Computed values

Cu, copper-vacancy-assisted migration of copper-site tantalum, path: the lowest for long-range travel by r2SCAN meta-GGA (remark: a rival form or path lies close; the same calculation in PBEsol missed its lab check) → migration volume (positive if pressure raises the barrier) -0.4 Å^3, minimum ∂Em/∂ε_biax over orientations, (111) plane, tensile strain positive -32 meV/%, strain derivative of the migration barrier for biaxial strain in the (111) plane (tensile positive), maximum over orientations 44 meV/%, minimum strain derivative of the migration barrier over orientations, uniaxial stress along [100] (tensile strain positive) -71 meV/%, max. dE_m/dε over orientations (uniaxial stress ∥ [100], tensile ε > 0) 37 meV/%
HfO4Zr (Pc, no. 7), interstitial beryllium diffusion, an ordered alloy, path: the lowest for long-range travel along one line, charge +2 by DFT (PBEsol) (remark: a rival form or path lies close; not checked against measurements) → migration volume (positive if pressure raises the barrier) -0.2 Å^3, ∂Em/∂ε_biax in the (001) plane, tensile strain positive 6 meV/%, slope of the hopping barrier versus tensile strain for uniaxial loading along [100] 13 meV/%
W, interstitial helium diffusion, path: the lowest for long-range travel by RPBE (remark: the same calculation in PBEsol missed its lab check) → migration volume (positive if pressure raises the barrier) 0.3 Å^3, minimum ∂Em/∂ε_biax over orientations, (110) plane, tensile strain positive -40 meV/%, strain derivative of the migration barrier for biaxial strain in the (110) plane (tensile positive), maximum over orientations 13 meV/%, minimum strain derivative of the migration barrier over orientations, uniaxial stress along [100] (tensile strain positive) -12 meV/%, max. dE_m/dε over orientations (uniaxial stress ∥ [100], tensile ε > 0) 2 meV/%
Au, gold-vacancy-assisted migration of gold-site aluminum, path: the lowest for long-range travel by r2SCAN meta-GGA (remark: a rival form or path lies close; the same calculation in PBEsol missed its lab check) → migration volume (positive if pressure raises the barrier) 3.5 Å^3, minimum ∂Em/∂ε_biax over orientations, (111) plane, tensile strain positive -36 meV/%, strain derivative of the migration barrier for biaxial strain in the (111) plane (tensile positive), maximum over orientations 0 meV/%, minimum strain derivative of the migration barrier over orientations, uniaxial stress along [100] (tensile strain positive) -27 meV/%, max. dE_m/dε over orientations (uniaxial stress ∥ [100], tensile ε > 0) 10 meV/%
C54 Si2Ti (Fddd, no. 70), titanium-vacancy-assisted migration of titanium-site tin, path: the lowest for long-range travel along one line by DFT (PBEsol) (remark: a rival form or path lies close; not checked against measurements) → migration volume (positive if pressure raises the barrier) 8.7 Å^3, ∂Em/∂ε_biax in the (001) plane, tensile strain positive -158 meV/%, slope of the hopping barrier versus tensile strain for uniaxial loading along [100] -67 meV/%
Ir, iridium-vacancy-assisted migration of iridium-site palladium, path: the lowest for long-range travel by RPBE (remark: the same calculation in PBEsol missed its lab check) → migration volume (positive if pressure raises the barrier) 3.7 Å^3, minimum ∂Em/∂ε_biax over orientations, (111) plane, tensile strain positive -148 meV/%, strain derivative of the migration barrier for biaxial strain in the (111) plane (tensile positive), maximum over orientations -79 meV/%, minimum strain derivative of the migration barrier over orientations, uniaxial stress along [100] (tensile strain positive) -176 meV/%, max. dE_m/dε over orientations (uniaxial stress ∥ [100], tensile ε > 0) 46 meV/%
hexagonal close-packed Ti, titanium-vacancy-assisted migration of titanium-site indium, path: the lowest for long-range travel within one plane by DFT (PBEsol) (remark: a rival form or path lies close; this method missed its lab check) → migration volume (positive if pressure raises the barrier) -2.0 Å^3, ∂Em/∂ε_biax in the (001) plane, tensile strain positive 20 meV/%, minimum strain derivative of the migration barrier over orientations, uniaxial stress along [100] (tensile strain positive) -38 meV/%, max. dE_m/dε over orientations (uniaxial stress ∥ [100], tensile ε > 0) 68 meV/%
4H-CSi (P6_3mc, no. 186), silicon-vacancy-assisted migration of silicon-site tin, path: the lowest for long-range travel within one plane, charge 0 by r2SCAN meta-GGA (remark: a rival form or path lies close; not checked against measurements) → migration volume (positive if pressure raises the barrier) 11.8 Å^3